First-principles data

(0001)-oriented wurtzite Al0.67Sc0.33N between short-circuited carbon-terminated TiC(111) electrodes, 8 cation planes thick, ordered alloy with zigzag chains of the rarer cation, rock-salt TiC strained to fit the film, single domain | PBEsol on r2SCAN+rVV10 geometries (remark: the same calculation in r2SCAN+rVV10 missed its lab check; the electrode is strained by up to 7.1%; an electrode reconstructed; an interface reacted; a band edge is near the Fermi level in r2SCAN+rVV10, so carriers may spill into the film; includes any change in the interface's bonding) | n-type Schottky barrier for P away from the electrode relative to P toward it 1.36 eV
(101) Al3Zr surface [I4/mmm], outer planes as cut: Al/Zr/Al/Al at depths of 0.0/0.5/1.0/1.5 Å, axes: 4.0 × 4.0 × 17.3 Å | RPBE//rev-vdW-DF2 (remark: not checked against measurements) | γ_surf (at mid-range chemical potentials) 1.54 J/m²